Calculated properties

crystal & case & method & remark & ⁶⁷Zn C_Q [MHz] \\
\hline
a-InGaZnO₄ cooled at a rate of 270 × 10¹² K/s & Zn atom (bonded to 4 O; 3.91 Å from the defect) at an O vacancy (charge +2; the missing O was bonded to 1 In and 2 Ga; nearest metals Ga at 1.6 Å, Ga at 2.1 Å, In at 2.3 Å, In at 3.3 Å and Zn at 3.6 Å) & HSE06 on r2SCAN geometries & such values missed their lab check; a learned potential made the glass; includes a lasting rearrangement of the glass; the sign means little, as η is near 1 & 33.7 \\
amorphous In-Zn mixed oxide with a molar In-to-Zn ratio of 1:3 & Zn atom (bonded to 4 O; 3.94 Å from the defect) at an O vacancy (charge +2; the missing O was bonded to 4 In; nearest metals In at 2.2 Å, In at 2.5 Å, In at 2.6 Å, In at 2.6 Å and Zn at 2.9 Å) & HSE06 on r2SCAN geometries & such values missed their lab check; a learned potential made the glass & 21.8 \\